Computed values

potassium sulfite (space group P-3m1) was studied in G₀W₀@r2SCAN, before the exciton, where its theoretical G0W0 band gap without excitonic effects equals 8.31 eV. Bi4HgSe7 (space group C2/m) was studied in r2SCAN+rVV10, where its shear modulus equals 17 GPa and its elastic modulus (E) equals 45 GPa. In12O28RhV3 (space group P1) was studied in HSE06, where its theoretical bandgap energy equals 1.33 eV. Within DD-r2SCANH with spin-orbit coupling, calciotantite (CaO11Ta4) is found to have a difference between the lowest direct and fundamental band gaps (E_dir − Eg) in DD-r2SCANH of 0.16 eV. MnSi2Y (space group Cmcm) was studied in r2SCAN+rVV10, where its mean atomic volume equals 16.7 Å³/atom. The (11-3) surface of Cs3AcF6 (space group P21/c) was studied in r2SCAN, where its surface energy σ equals 0.24 J m⁻². Fe4MnTi (space group F-43m) was studied in r2SCAN, where its largest atom-resolved magnetic moment equals 3.64 μB, its magnetization equals 1.71 T, its absolute spin polarisation at the Fermi level equals 69 % and its energy advantage of parallel spin alignment over the best alternative arrangement equals 137 meV per magnetic atom. Within DD-RSH-CAM, AlN2Sc (space group Pmc21) is found to have a theoretical DD-RSH-CAM minimum direct gap minus fundamental gap of 0.04 eV.